DFT results

When a Zn atom (bonded to 4 O; 2.89 Å from the defect) at interstitial H (charge -1; as a hydroxyl; nearest metals Ga at 2.3 Å, Zn at 2.4 Å, Zn at 2.6 Å, Zn at 2.7 Å and Zn at 2.9 Å) in amorphous gallium zinc oxide with an atomic Ga:Zn ratio of 1:1 is calculated with LAK on r2SCAN geometries (remark: such values missed their lab check; a learned potential made the glass; metals trap two of the electrons), the zinc-67 quadrupolar coupling C_Q is 27.2 MHz.

When the oxidation of the Si–H bond in the SiGe cluster model SiH(GeH3)2–H by ClO⁻ in water (reactants plus 3 explicit H2O, etchant conc. 1 M, multistep oxidative route) is calculated with PBE0-D3(BJ)/SMD//B3LYP-D4 (remark: this method missed its lab check; only the oxidant's O transfer was searched, and its Cl transfer may be much faster), the ΔG‡(25 °C, largest rise from reactants or any earlier minimum) is 78.1 kJ mol⁻¹ and the log10 of the per-bond transition state theory rate in s⁻¹ at 25 °C in 1 M etchant is -0.9.

When cleavage through a sheet of S on Ir sites in the (111) plane of Ir (Fm-3m) (3.91 S per nm² or 1 per 4 primitive cells of the plane, neutral cell, cut between atomic planes 2.22 Å apart) is calculated with RPBE on rescaled r2SCAN geometries (remark: not checked against measurements), the rigid ΔW_sep per S atom (doped minus pure crystal) is -1.51 eV, the σ_max of the rigid traction–separation curve (estimated at the r²SCAN peak position) is 28.8 GPa and the relative change in maximum cleavage stress with respect to the pristine crystal, estimated at the separation where the r²SCAN traction peaks is -22.7 %.

We ran GGA-PBEsol on RP-structured Ca5Zr4O13 (SG Cmc2_1, σ = 0, a ≤ b on the ideal Ruddlesden-Popper cell, single domain, 0 K, constant-strain conditions) (remark: not checked against measurements) and found that its dielectric constant along c between fields of ±1 MV/cm is 30.7, its induced polarisation along the c axis at 1 MV/cm is 2.63 μC/cm2 and its energy storage density at 1 MV/cm along c is 1.31 J/cm³.